Simulation summary

| Crystal | Space group | System | Method | Remark | Maximum zone-center phonon frequency (no LO-TO splitting) [cm^-1] |
|---|---|---|---|---|---|
| orthorhombic Ba6Sr2MgCa3 | No. 44 | - | GAM | without LO-TO splitting | 145 |
| rhombohedral GaAl3N4 | No. 166 | - | PBEsol | without LO-TO splitting | 807 |
| tetragonal LaAu5F8 | No. 119 | - | HSE06 | without LO-TO splitting | 514 |
| cubic Zr3AlC | No. 221 | same cell size and shape as Ti3AlC | PET-OMat-S (machine-learned potential) | without LO-TO splitting | 821 |